Relaxed structures from a DFT study of perovskite SrTiO3 with 1 Nb for Ti and 1 N for O in 8 formula units; lowest arrangement found, stress-free

They can include metastable forms, forms that only their symmetry keeps from distorting, and reference structures, such as a clean host or a free molecule. Many lattices were held, and may come from another functional. Learned potentials proposed many of the starting structures, and made any amorphous part.

A crystal, started in the perovskite structure (1 N, 1 Nb, 23 O, 8 Sr and 7 Ti atoms), relaxed in PBEsol with the lattice free:
40
Lattice="7.7811 0.0023 -0.0015 0.0023 7.9093 0.0038 -0.0015 0.0037 7.7824" pbc="T T T"
Sr 0.001 0.066 0.005
Sr 3.928 0.065 0.008
O 5.966 1.914 0.017
O 1.772 1.974 0.032
O 2.191 5.819 0.046
O 5.553 5.907 0.028
O 7.754 5.864 1.709
O 3.879 1.906 1.811
Ti 1.964 2.033 1.914
Ti 5.857 2.028 1.93
O 5.785 3.909 1.945
Ti 5.876 5.975 1.898
O 1.899 7.853 1.937
O 1.96 3.906 1.992
Ti 1.993 5.975 1.952
O 5.85 7.863 1.978
O 7.761 1.965 2.112
O 3.864 5.923 2.229
Sr 0.001 0.047 3.852
Sr 3.928 0.054 3.854
O 2.087 1.927 3.892
O 5.665 1.955 3.899
Sr 0.008 3.929 3.876
Sr 3.912 3.922 3.859
O 1.642 5.884 3.88
O 6.07 5.88 3.919
O 3.899 5.75 5.6
O 7.742 1.854 5.693
Ti 1.988 1.993 5.804
Ti 5.873 2.033 5.816
O 1.796 3.889 5.836
Nb 1.954 6.035 5.837
Ti 5.847 5.98 5.799
O 5.718 7.854 5.834
O 5.912 3.906 5.872
N 2.004 7.89 5.881
O 3.882 2.046 6.005
O 7.732 5.957 6.143
Sr 0.021 3.948 7.77
Sr 3.918 3.944 7.767

A crystal, started in the perovskite structure (1 N, 1 Nb, 23 O, 8 Sr and 7 Ti atoms), relaxed in r2SCAN+rVV10 with the lattice free:
40
Lattice="7.7941 0.0028 -0.001 0.0028 7.9221 0.0015 -0.001 0.0015 7.7961" pbc="T T T"
Sr 3.928 0.063 0.017
Sr 7.78 0.064 0.011
O 5.951 1.931 0.015
O 1.814 1.959 0.028
O 2.18 5.847 0.043
O 5.592 5.909 0.023
O 7.771 5.884 1.73
O 3.89 1.919 1.842
Ti 1.959 2.036 1.927
Ti 5.856 2.034 1.938
Ti 5.877 5.983 1.908
O 1.957 3.909 1.971
O 5.811 3.914 1.955
Ti 1.986 5.985 1.954
O 1.918 7.863 1.952
O 5.854 7.874 1.966
O 7.777 1.959 2.078
O 3.876 5.923 2.205
Sr 3.933 0.055 3.865
Sr 7.783 0.053 3.861
O 2.062 1.945 3.895
O 5.713 1.947 3.902
Sr 0.002 3.935 3.888
Sr 3.908 3.933 3.877
O 1.676 5.871 3.881
O 6.064 5.9 3.921
O 3.914 5.791 5.624
O 7.761 1.889 5.732
Ti 1.975 1.997 5.823
Ti 5.87 2.037 5.834
Ti 5.852 5.988 5.814
Nb 1.953 6.053 5.847
O 1.853 3.89 5.856
O 5.896 3.91 5.867
N 1.99 7.897 5.868
O 5.769 7.865 5.852
O 3.896 2.016 5.979
O 7.75 5.93 6.124
Sr 0.015 3.947 7.79
Sr 3.912 3.946 7.781

A crystal, started in the perovskite structure (1 N, 1 Nb, 23 O, 8 Sr and 7 Ti atoms), relaxed in LDA with the lattice free:
40
Lattice="7.7016 0.0006 -0.0004 0.0006 7.8348 0.0042 -0.0004 0.0041 7.7021" pbc="T T T"
Sr 3.877 0.049 0.016
Sr 7.688 0.05 0.013
O 1.73 1.94 0.025
O 5.943 1.918 0.012
O 2.221 5.802 0.043
O 5.472 5.848 0.018
O 7.685 5.835 1.652
O 3.846 1.914 1.756
Ti 1.931 1.993 1.908
Ti 5.784 1.987 1.92
O 1.927 3.882 1.942
O 5.75 3.884 1.933
Ti 1.953 5.898 1.932
Ti 5.799 5.897 1.899
O 1.901 7.792 1.939
O 5.776 7.801 1.942
O 7.688 1.937 2.114
O 3.835 5.858 2.23
Sr 3.882 0.04 3.824
Sr 7.691 0.038 3.818
O 2.104 1.941 3.847
Sr 3.863 3.874 3.829
Sr 7.698 3.875 3.846
O 1.595 5.812 3.833
O 5.585 1.932 3.853
O 6.049 5.844 3.868
O 3.867 5.752 5.487
O 7.673 1.889 5.596
Ti 1.95 1.961 5.759
Ti 5.796 1.994 5.768
O 1.833 3.867 5.798
O 5.814 3.883 5.794
Ti 5.783 5.901 5.758
Nb 1.928 5.966 5.777
N 1.95 7.825 5.797
O 5.707 7.794 5.784
O 3.852 1.994 5.97
O 7.657 5.865 6.111
Sr 0.008 3.89 7.703
Sr 3.867 3.89 7.698
